Q: What does SG4 give for H₈TiP₂F₆ (space group P3̄m1, No. 164)?
A: The calculated band-gap energy is 5.00 eV.

Task: estimate the r2SCAN result for HfTi₃O₈ (space group Cm, No. 8) ((001) plane strained biaxially by +2%).
Answer: unit-cell parameter a 10.75 Å, cell length b 3.922 Å, lattice constant c 7.567 Å, mass per unit volume 5.052 g cm⁻³, mean nearest-neighbour (NN) spacing 1.940 Å and minimum first-shell coordination distance d_min of O 1.886 Å

Task: estimate the PBEsol+D3(BJ) result for CH₄As₂Te (space group P2₁/c, No. 14).
Answer: calculated band-gap energy 1.22 eV

Task: estimate the HSE06 result for Th2ZrO6 (space group P-3m1).
Answer: calculated band-gap energy 5.60 eV

Q: What does r2SCANh give for Rb₂PbF₂I₄ (space group I4/mmm, No. 139)?
A: The calculated band-gap energy is 1.26 eV.

Q: What does r2SCAN give for Rh₄Cu₂In₂BC (space group I4/mmm, No. 139)?
A: The density of states within about 0.2 eV of the Fermi energy is 0.314 states/eV per atom.

Task: estimate the HSE06 result for SrGaSiH (space group P3m1, No. 156) (+2.4% equibiaxial strain in (101̄0), other strain components zero).
Answer: wavenumber of the lowest-lying optical phonon at the Brillouin zone centre (negative if imaginary) 113.3 cm⁻¹

Task: estimate the PET-OMat-S (machine-learned potential) result for Ta₄VMn₅ (space group P4/mmm, No. 123).
Answer: volume per atom 13.9 Å3/atom

Q: What does HSE12 give for Mg₂TiO₄ (space group Imma, No. 74)?
A: The calculated lowest direct bandgap is 5.707 eV.

Task: estimate the rev-vdW-DF2 result for HfZrTaS₆ (space group R3, No. 146).
Answer: volume per atom 20.9 Å3/atom

Q: What does DSH give for SiI₃At (space group Pmn2₁, No. 31) (under an applied pressure of 2 GPa)?
A: The calculated lowest direct bandgap is 3.270 eV.

Task: estimate the PBEsol+SOC result for FeCoPt (space group P63/mmc) (at 4.5 GPa).
Answer: density of states within about 0.2 eV of the Fermi energy 0.550 states/eV per atom, maximum local spin moment 2.739 Bohr magnetons and highest atom-resolved orbital moment mL in absolute value 0.093 Bohr magnetons

Task: estimate the PET-MAD-S 1.6 (machine-learned potential) result for Hg₃RbNa₂BiAs (space group P3m1, No. 156) (remark: without LO-TO splitting).
Answer: highest-frequency Γ mode without LO–TO splitting 176 cm⁻¹

Q: What does MACE-MPA-0 (machine-learned potential) give for Pd₃Al (space group P6₃/mmc, No. 194)?
A: The formation energy is -0.62 eV per atom.

Q: What does PBEsol+D3 give for Bi₂S₃ (space group P31c, No. 159)?
A: The calculated band-gap energy is 1.00 eV.
Experimentally, Bi2S3 (orthorhombic, Pnma) has a band gap of 1.25 eV.

Task: estimate the r2SCAN result for rock-salt ZnS (space group Fm3̄m, No. 225).
Answer: unit-cell parameter a 5.064 Å, mass per unit volume 4.985 g cm⁻³, mean nearest-neighbour (NN) spacing 2.532 Å, minimum first-shell coordination distance d_min of Zn 2.532 Å and largest Zn–ligand distance in the first coordination shell 2.532 Å
When ZnS (phase not stated) is measured, the density is 4 g/cm³ (powder, typical pigment grade).

Task: estimate the LDA result for Mn2RuAuSb2 (space group P-4m2) (+3% uniaxial strain along [110]).
Answer: volume per atom 19.1 Å3/atom

Task: estimate the PET-OMat-S (machine-learned potential) result for WTeO₆ (space group P6/mmm, No. 191) ((112̄0) plane strained biaxially by +1.2%).
Answer: E(ε) − E(0) 5.177 meV/atom and ⟨σ∥⟩ (tension positive) 4.426 GPa

Task: estimate the HSE06 result for EuCuSH (space group P4/nmm, No. 129).
Answer: net spin moment 1.75 μ_B/atom

Q: What does r2SCAN give for CeSF (space group P4/nmm, No. 129) ((001) plane strained biaxially by +1.5%) (remark: doubtful: the average over energy may be far from the value at the Fermi level itself, and can even change the other way)?
A: The density of states within about 0.2 eV of the Fermi energy is 1.616 states/eV per atom.

Task: estimate the PBEsol result for ScCu₂Zn (space group P4/mmm, No. 123).
Answer: density of states within about 0.2 eV of the Fermi energy 0.517 states/eV per atom, mean magnitude of the group velocity on the Fermi surface 5.313 10⁵ m/s, GH 41.22 GPa, Hill-averaged Young's modulus 110.1 GPa, C11 131.0 GPa and C12 99.09 GPa

Q: What does PBEsol give for La₂Pd₂O₇ (space group Fd3̄m, No. 227) (remark: without LO-TO splitting)?
A: The highest-frequency Γ mode without LO–TO splitting is 564 cm⁻¹.

Task: estimate the PET-OMat-S (machine-learned potential) result for PtCo₄Al₅ (space group P4/m, No. 83).
Answer: volume per atom 12.3 Å3/atom

Task: estimate the rev-vdW-DF2 result for CO₂-III (space group Cmce, No. 64) (under uniaxial strain of -2.4% in the [100] direction).
Answer: hole effective mass (harmonic mean over directions) 2.794 m_0, E(ε) − E(0) 0.705 meV/atom and σ_uniaxial (tensile > 0) -0.339 GPa

Task: estimate the PBEsol result for MnRhNiIn (space group Pmmm, No. 47).
Answer: calculated band-gap energy 0.00 eV

Task: estimate the QSGW result for chalcopyrite MgSiAs2 (space group I-42d).
Answer: photon energy at which the absorption coefficient reaches 10 μm⁻¹ 3.045 eV, reflectance at 589 nm 27.58 %, n(589 nm) 3.212, Im(ñ) at 589 nm 0.000, n(193 nm) 1.783 and Im(ñ) at 193 nm 2.483

Q: What does LDA give for SrB2O3F2 (space group P31m)?
A: The hole effective mass (harmonic mean over directions) is 1.742 m_0, the GH is 77.88 GPa, the Hill-averaged Young's modulus is 189.5 GPa, the C11 is 300.0 GPa and the C12 is 82.45 GPa.

Task: estimate the HSE06 result for W₂CoNiSi₂ (space group R3̄m, No. 166).
Answer: density of states within about 0.2 eV of the Fermi energy 0.536 states/eV per atom

Q: What does HSE06 give for TiSb₃P (space group Pm, No. 6) (under uniaxial strain of +3% in the [010] direction)?
A: The volume per atom is 23.6 Å3/atom.

Task: estimate the r2SCAN result for Sc₄C₂SbAs (space group P6̄m2, No. 187) (+1% equibiaxial strain in (112̄0), other strain components zero).
Answer: density of states within about 0.2 eV of the Fermi energy 0.273 states/eV per atom, E(ε) − E(0) 2.368 meV/atom and ⟨σ∥⟩ (tension positive) 2.337 GPa

Task: estimate the PBEsol result for CaNi₂As₂ (space group P4/nmm, No. 129) (remark: doubtful).
Answer: Im(ñ) at 589 nm 2.328

Task: estimate the r2SCAN result for Ti2CoNiSi2 (space group R3m) (+3% biaxial strain in the (0001) plane).
Answer: unit-cell parameter a 3.969 Å, lattice constant c 19.63 Å, mass per unit volume 5.013 g cm⁻³, mean nearest-neighbour (NN) spacing 2.364 Å, minimum first-shell coordination distance d_min of Ni 2.355 Å and largest Ni–ligand distance in the first coordination shell 2.428 Å